TiW$_{2}$AgAl$_{5}$ (#42), (010) surface plane, 13.5 Å film by r2SCAN+rVV10 → calculated band-gap energy 0.00 eV
TiMnFe$_{2}$Ir$_{2}$Al$_{2}$ (#115) by PBEsol → unit-cell parameter a 4.152 Å, c 5.862 Å
Y$_{2}$Fe$_{3}$Al (#194), (10-10) surface plane, 13.4 Å film by r2SCAN → magnetization M 1.10 Bohr magnetons per atom
clinopyroxene MgGeO$_{3}$ (#15), Mo dopant on a Ge site, 1 in 8 by vdW-DF-cx → total spin magnetic moment of the cell 1.995 μ_B, largest on-site spin moment 1.506 μ_B
SnZn$_{2}$Sb$_{2}$ (#108), (100) surface plane, 16.6 Å film by BLYP → calculated band-gap energy 0.00 eV
Sr$_{3}$Au$_{2}$Al$_{7}$ (#12), In dopant on an Al site (7-fold site), 1 in 21 by r2SCAN → DOS near E$_{F}$ (about ±0.4 eV) 0.392 states/eV per atom
Mn$_{2}$HfWO$_{8}$ (#65), (010) surface plane, 10.5 Å film by r2SCAN+rVV10 (remark: not the ground state) → surface energy 0.55 J/m²
Ta$_{3}$Mo$_{4}$Cr (#123) by PBEsol → E$_{form}$ -0.10 eV/atom
CaVF$_{4}$ (#109) by r2SCAN+rVV10 → largest on-site spin moment 2.420 μ_B
CrAlSe$_{3}$ (#36), isolated sheet, 2 layers by vdW-DF-cx → largest on-site spin moment 2.991 μ_B
Sr2NiCuSb2 (P-6m2) by HSE12s (remark: doubtful) → DOS near E$_{F}$ (about ±0.4 eV) 0.238 states/eV per atom
Rh$_{3}$Ga$_{4}$ (#166), neutral Rh vacancy (11-fold site), 28-atom cell by r2SCAN+SOC → DOS near E$_{F}$ (about ±0.4 eV) 0.378 states/eV per atom
CaZnTeO5 (C2/c), (010) surface, 9.2 Å film by BEEF-vdW → calculated direct gap E$_{g}$,dir 1.711 eV
Ca2ZnNAs (P21/m) by HSE06 → minimum distance between any two atoms 1.917 Å
Al$_{6}$N$_{2}$P$_{3}$As (#8), Ga dopant on an Al site (site 6 of 6), 1 in 18 by r2SCAN+rVV10 → substitution energy E$_{sub}$ 0.80 eV
B2 VRu (#221), Ni dopant on a vanadium site, 1 in 16 by SevenNet-0 (machine-learned potential) → substitution energy E$_{sub}$ 0.24 eV
Nb$_{2}$VMo (#225), neutral Mo on the vanadium site, 32-atom cell, from the pure elements by LDA (remark: doubtful: it includes the strain energy of another functional's geometry) → defect formation enthalpy ΔH$_{f}$ -0.47 eV
CoPSe (#29), As dopant on a P site, 1 in 8 by DSH → calculated largest gap near E$_{F}$ 1.930 eV, calculated energy of the lowest unoccupied state relative to the highest occupied state 1.930 eV
TiNbMo$_{4}$ (#65), (010) surface plane, 14.3 Å film by r2SCAN+SOC → WF 3.88 eV
ordered MgSn$_{0.5}$Si$_{0.5}$N$_{2}$ (#121) by PBEsol → elastic constant C$_{13}$ 114.8 GPa, elastic constant C$_{33}$ 234.0 GPa, elastic constant C$_{44}$ 107.8 GPa, Hill-averaged Poisson ratio 0.286
ScGaO$_{3}$ (#185) by MACE-MPA-0 (machine-learned potential) → average volume per atom 11.2 A^3/atom
V8MoW3Ni4 (I4/mmm) by r2SCAN (remark: doubtful: the cell and its end members may not have kept one structure) → enthalpy of mixing ΔH$_{mix}$ from the P4/mmm end members V$_{2}$MoNi and V$_{2}$WNi 0.092 meV/atom
MgFeIr$_{2}$ (#225), (110) surface plane, 8.5 Å film by MVS (remark: doubtful) → WF 4.38 eV
FeGe2 (I4/mcm), Ru substituting for Ge, 1 in 16 by r2SCAN → substitution energy E$_{sub}$ 0.49 eV